{"compound": "Al5CoSc3", "space_group": "Amm2", "system": "neutral Sc-on-Al antisite defect (6-fold site), 36-atom host supercell", "method": "DFT-LDA", "N(E) within ~0.4 eV of E_F [states/eV per atom]": 0.585}
{"compound": "CaBa3", "space_group": "C2/m", "system": "substitutional La impurity at the Ca site, 1 out of 8", "method": "DFT (PBEsol)", "N(E) within ~0.4 eV of E_F [states/eV per atom]": 1.738}
{"compound": "SnGe2", "space_group": "Pmm2", "system": "substitutional Bi impurity at the Sn site (site 2 of 4), 1 out of 8", "method": "r2SCAN meta-GGA", "N(E) within ~0.4 eV of E_F [states/eV per atom]": 0.191}
{"compound": "Zr2InGa2", "space_group": "P4/mbm", "system": "Si substituting for Ga, 12.5% Si", "method": "r2SCAN+SOC", "N(E) within ~0.4 eV of E_F [states/eV per atom]": 0.518}
{"compound": "Zn4In4Ga3Ge", "space_group": "P1", "method": "DFT (PBEsol)", "N(E) within ~0.4 eV of E_F [states/eV per atom]": 0.347, "energy of mixing ΔE_mix (reference states: ZnInGa and ZnInGe, both in space group C2/m) [meV/atom]": -0.987}
{"compound": "Ti2NAs", "space_group": "P6_3/mmc", "system": "substitutional Bi impurity at the Ti site, 1 out of 16", "method": "r2SCAN meta-GGA", "N(E) within ~0.4 eV of E_F [states/eV per atom]": 0.407}
{"compound": "triclinic NbS3", "method": "rVV10", "N(E) within ~0.4 eV of E_F [states/eV per atom]": 0.181}
{"compound": "GaMg2", "space_group": "P6_3/mmc", "system": "substitutional Ca impurity at the Mg site, 1 out of 36", "method": "r2SCAN meta-GGA", "N(E) within ~0.4 eV of E_F [states/eV per atom]": 0.363}